Within Buckingham (force field), rutile TiO2 [P42/mnm] (-3% biaxial strain in the (001) plane) is found to have a lowest optical phonon at the zone centre (negative if imaginary) of 69.24 cm⁻¹.

Within DFT-PBE, MgHgSe2 [P3m1] is found to have a lowest optical phonon at the zone centre (negative if imaginary) of 34.39 cm⁻¹.

Within PBE+D3(BJ), SbGaNAs [Pmm2] is found to have a lowest optical phonon at the zone centre (negative if imaginary) of 64.74 cm⁻¹.

MoO3 [Pm-3m] (on the lattice of ReO3) was studied in DFT-PBEsol, where its lowest optical phonon at the zone centre (negative if imaginary) equals -332.9 cm⁻¹.

Within rev-vdW-DF2, fluorite-type CoSi2 [Fm-3m] (+1.6% biaxial strain in the (001) plane) is found to have a lowest optical phonon at the zone centre (negative if imaginary) of 308.6 cm⁻¹.

AlB2-type ZrB2 [P6/mmm] (+2.4% uniaxial strain along [11-20]) was studied in PET-OMat-S (machine-learned potential), where its lowest optical phonon at the zone centre (negative if imaginary) equals 433.8 cm⁻¹.

Fe2Co3Pd3 [Pmmm] was studied in MACE-MPA-0 (machine-learned potential), where its lowest optical phonon at the zone centre (negative if imaginary) equals 104.7 cm⁻¹.

Within DFT-PBEsol, AlF3 [Pm-3m] is found to have a lowest optical phonon at the zone centre (negative if imaginary) of 216.6 cm⁻¹, a mean electronic relative permittivity of 1.915, a long-wavelength refractive index (mean over directions) of 1.384 and a birefringence (extraordinary less ordinary index) of 0.000. When AlF3 (triclinic) is measured, the refractive index is 1.38 (at 589 nm).

MgZnO2 [R-3m] was studied in MACE-MPA-0 (machine-learned potential), where its lowest optical phonon at the zone centre (negative if imaginary) equals 152.2 cm⁻¹.

Within PBE+D3(BJ), W3MoS8 [P-6m2] (-0.5% uniaxial strain along [1-100]) is found to have a lowest optical phonon at the zone centre (negative if imaginary) of 20.46 cm⁻¹.

delta-WN (+3.6% uniaxial strain along [1-100], other dimensions held) was studied in DFT (LDA), where its lowest optical phonon at the zone centre (negative if imaginary) equals 432.3 cm⁻¹.

Within DFT-r2SCAN, α-Hf (+1.5% biaxial strain in the (10-10) plane, other dimensions held) is found to have a lowest optical phonon at the zone centre (negative if imaginary) of 76.57 cm⁻¹.